| formula | symmetry | functional | remark | highest phonon wavenumber at q = 0 (without LO–TO splitting) [1/cm] |
|---|---|---|---|---|
| Li2TeF6 | P-31m | r²SCAN | without LO-TO splitting | 522 |